CoAcO3 (Pm-3m) by r2SCAN meta-GGA → mass that the first step gives off as O2 7.2 %